Simulation summary

r2SCAN meta-GGA predicts that an O atom (neighbours Ga at 1.84 Å (which has 4 O), Ga at 1.90 Å (4 O), Ga at 1.93 Å (4 O); 3.87 Å from the defect) at an O vacancy (charge +2; the missing O was bonded to 2 In and 1 Ga; nearest metals Ga at 2.2 Å, In at 2.5 Å, Ga at 2.5 Å, In at 2.9 Å and In at 3.5 Å) in amorphous In-Ga oxide (In:Ga = 1:2) (remark: not checked against measurements; a learned potential made the glass; without the cell's charged background, about 0.2 eV higher per unit of positive charge; with the core hole its sign may differ) has an initial-state O 1s core-level shift (CLS) from the mean O binding energy in the defect-free film of 0.41 eV and an initial-state O 1s core-level shift (CLS) from the same atom's binding energy in the pristine structure of 0.69 eV. r2SCAN meta-GGA gives an O atom (bonded to 3 In; to 3 In and 1 Zn without the defect; 2.93 Å from the defect) at an O vacancy with one H 3.7 Å away (charge +1; as H on metal; the missing O was bonded to 3 In and 2 Zn; the metals nearest to the vacant site are Zn at 2.2 Å, In at 2.2 Å, In at 2.3 Å, In at 2.5 Å and Zn at 2.5 Å) in amorphous 2:1:3 indium-gallium-zinc oxide (remark: not checked against measurements; a learned potential made the glass; without the cell's charged background, about 0.2 eV higher per unit of positive charge; with the core hole its sign may differ) an initial-state O 1s core-level shift (CLS) from the mean O binding energy in the defect-free film of -0.57 eV and an initial-state O 1s core-level shift (CLS) from the same atom's binding energy in the pristine structure of -0.08 eV.